First-principles data

EAM (force field) gives the (001) surface plane of Ta3Mo (P4/nmm) (13.0-Å-thick slab) a γ_surf of 2.7 J/m2.
HSE06 hybrid DFT gives the (110) surface plane of CsAuC2 (P4/mmm) (6.7-Å-thick slab) a theoretical lowest direct bandgap of 3.021 eV.
HSE06 hybrid DFT gives Mn_Sc in CaScAuTe3 (P21/m) (sublattice concentration 1/4) (remark: doubtful: the moment doesn't fit the electron count, so bands are partly filled on this k-mesh) a theoretical largest energy gap near the Fermi level of 0.578 eV, a theoretical energy separation between the highest filled and lowest empty states of 0.000 eV, a total spin magnetic moment of the cell of 4.75 Bohr magnetons and a maximum local spin moment of 4.601 Bohr magnetons.
optB88-vdW predicts that Au_Pt (6-fold site) in La3Pt4Ga4 (C2/m) (sublattice concentration 1/12) (remark: doubtful: it includes the strain energy of another functional's geometry) has a substitutional energy of 0.9 eV.
r2SCAN meta-GGA gives YLu3Cu4C4 (I-42m) an E_f of -0.3 eV per atom.
HSE12 gives Pb4SnSe5 (C2/m) a theoretical lowest direct bandgap of 0.655 eV.
DFT-LDA gives the (001) surface plane of ZrIr (Cmcm) (4.3-Å-thick slab) a density of electronic states g(E) within roughly 0.2 eV on either side of the Fermi level of 0.635 states/eV per atom.
r2SCAN+SOC predicts that Na3GaI4 (I4/mmm) has a theoretical lowest direct bandgap of 2.375 eV.